Calculated properties

Calculations on Hf on In's site next to a vacancy of In in InGaZnO4 (space group P2/m) (Ga and Zn ordered in rows, charge -2, on the In site with 6 O at 2.15 to 2.21 Å and the In site with 6 O at 2.17 to 2.23 Å, atom: O with 1 Zn at 1.92 Å, 1 Hf at 1.97 Å and 1 In at 2.13 Å, 2.0 Å from the defect) with r2SCAN ΔSCF (remark: such values missed their lab check) yield a core-level O 1s binding-energy shift (relative to the same site in the perfect crystal) of -0.95 eV, a core-level O 1s binding-energy shift (relative to the mean over O's sites in the perfect crystal) of -1.19 eV, an initial-state part of the O 1s shift (relative to the same site in the perfect crystal) of -1.17 eV and a final-state (screening) part of the O 1s shift (relative to the same site in the perfect crystal) of 0.22 eV.